DFT results

Q: What does r²SCAN give for Ca₃LaRh₄Sn₈ [Cm] (at 2 GPa)?
A: The distance from lanthanum to the furthest atom in its first coordination sphere is 3.537 Å and the (V − V0)/V0 is -2.536 %.